Simulation summary

rev-vdW-DF2//r2SCAN+rVV10 predicts that the reaction Ru(tmm)(CO)3 → Ru(tmm)(CO)2* + CO* (Ru(tmm)(CO)3 = tricarbonyl(trimethylenemethane)ruthenium) at a full inhibitor layer of (3-aminopropyl)triethoxysilane (bound by APTES → SiC9H22NO3* + ½ H2; 1.3 per nm²), less one molecule per cell, on pristine Ru(0001) (1.57 nm² cell) (remark: not checked against measurements; from a constrained structure, not a true saddle) has a transition-state energy (relative to the separated reactants) of -3.41 eV and a shift of the transition-state energy by the inhibitor (inhibited less uninhibited surface, each at its best site) of -0.07 eV.

rev-vdW-DF2//r2SCAN+rVV10 predicts that the reaction Hf(NMe2)4 → C8H23HfN4* + H* (by C-H scission; Hf(NMe2)4 = tetrakis(dimethylamido)hafnium) at a full inhibitor layer of butanethiol (bound by BuSH → C4H9S* + ½ H2; 6.1 per nm²), less one molecule per cell, on pristine W(110) (1.48 nm² cell) (remark: not checked against measurements; a higher saddle may lie on the way; an unconfirmed saddle; the reference layer relaxed to a lower form) has a transition-state energy (relative to the separated reactants) of 2.52 eV, an activation barrier (from the adsorbed state) of 3.09 eV and a shift of the transition-state energy by the inhibitor (inhibited less uninhibited surface, each at its best site) of 5.56 eV.

rev-vdW-DF2//r2SCAN+rVV10 predicts that the reaction O-H* + Ru(acac)2(CO)2 → O-Ru(acac)(CO)2* + Hacac (Ru(acac)2(CO)2 = bis(acetylacetonato)dicarbonylruthenium) at a full inhibitor layer of (dimethylamino)trimethylsilane (bound by SiMe3(NMe2) + H* → SiC3H9* + C2H7N; 0.7 per nm²) on methylated amorphous SiO2 (a model of SiOCH), with 2.8 Si-CH3 and 1.4 OH per nm² (1.45 nm² cell) (remark: not checked against measurements; from a constrained structure, not a true saddle; one patch of a glass that a learned potential made; the slab may have a lower form; the top may be a constrained point on the way into the layer) has a transition-state energy (relative to the separated reactants) of 0.86 eV and a shift of the transition-state energy by the inhibitor (inhibited less uninhibited surface, each at its best site) of 0.48 eV.

r2SCAN+rVV10 predicts that the reaction [C4H11Si]* + Ru(tmm)(CO)3 → [C4H11Si]Ru(tmm)(CO)2* + CO (Ru(tmm)(CO)3 = tricarbonyl(trimethylenemethane)ruthenium) at a full inhibitor layer of butylsilane (bound by SiH3(nBu) → SiC4H11* + ½ H2; 5.6 per nm²), less one molecule per cell, on TiN (100), bare (1.78 nm² cell) (remark: not checked against measurements; from a constrained structure, not a true saddle) has a transition-state energy (relative to the separated reactants) of 4.14 eV and an activation barrier (from the adsorbed state) of 4.66 eV.

HSE06-D3(BJ)//r2SCAN+rVV10 predicts that the reaction C3H9Si* + H2O → C3H10OSi + H* at a full inhibitor layer of (dimethylamino)trimethylsilane (bound by SiMe3(NMe2) + H* → SiC3H9* + C2H7N; 2.8 per nm²) on native cobalt oxide, modelled as wurtzite CoO(0001) with 5.7 bridging OH/nm² (1.40 nm² cell) (remark: r2SCAN+rVV10 missed its lab check on layers' densities and losses; a higher saddle may lie on the way; a lower path may exist; the saddle covers only part of the step) has a transition-state energy (relative to the separated reactants) of 0.87 eV.

rev-vdW-DF2//r2SCAN+rVV10 predicts that the reaction O-H* + HfCl4 → O-HfCl3* + HCl at a full inhibitor layer of hexafluoroacetylacetone (enol) (bound by Hhfac + OH* → C5HO2F6* + H2O; 2.5 per nm²), less one molecule per cell, on a-HfO2 slab with 6.7 surface OH per nm² (1.19 nm² cell) (remark: not checked against measurements; one patch of a glass that a learned potential made; the reference layer relaxed to a lower form) has a transition-state energy (relative to the separated reactants) of -0.47 eV, an activation barrier (from the adsorbed state) of 0.60 eV, a shift of the transition-state energy by the inhibitor (inhibited less uninhibited surface, each at its best site) of 0.84 eV, a reaction energy (from the separated reactants to the adsorbed products) of -0.68 eV and a reaction energy (from the separated reactants to the separated products) of -0.19 eV.

r2SCAN+rVV10 predicts that the reaction Ru(EtCp)2 → C14H17Ru* + H* (by C-H scission; Ru(EtCp)2 = bis(ethylcyclopentadienyl)ruthenium) at a full inhibitor layer of butyl(dimethylamino)dimethylsilane (bound by SiMe2(nBu)(NMe2) → SiC8H20N* + ½ H2; 1.3 per nm²) on pristine Cu(111) (1.48 nm² cell) (remark: not checked against measurements; an unconfirmed saddle) has a transition-state energy (relative to the separated reactants) of 1.03 eV, an activation barrier (from the adsorbed state) of 1.92 eV and a shift of the transition-state energy by the inhibitor (inhibited less uninhibited surface, each at its best site) of 1.07 eV.

r2SCAN+rVV10 gives the reaction [C4H9S]* + ZnEt2 → Et* + [C4H9S]ZnEt* (ZnEt2 = diethylzinc) at a full inhibitor layer of butanethiol (bound by BuSH → C4H9S* + ½ H2; 5.9 per nm²), less one molecule per cell, on pristine Mo(110) (1.54 nm² cell) (remark: not checked against measurements; from a constrained structure, not a true saddle; the top may be a constrained point on the way into the layer) a transition-state energy (relative to the separated reactants) of 0.05 eV.